1. K2AlF6 in P-3m1, (10-10) slab, film thickness 9.7 Å: HSE06 (remark: doubtful: a missing or small moment may come from starting with too little spin, or none) density of states within about 0.2 eV of the Fermi level 0.736 states/eV per atom
2. Ba2LaTaO6 in R-3, Cd_La, substituted fraction x = 1/4: HSE06 calculated widest gap near the Fermi level 4.461 eV, largest spin moment on one atom 0.110 μB
3. Y2FeC2 in C2/m, (001) slab, film thickness 11.3 Å: PBEsol density of states within about 0.2 eV of the Fermi level 0.694 states/eV per atom, spin polarisation near the Fermi level 13.19 %, largest spin moment on one atom 0.637 μB
4. 2H-AgNiO2 in P63/mmc, neutral Ni vacancy, 32-atom cell, from the pure elements: PBEsol (remark: doubtful) defect formation energy 2.92 eV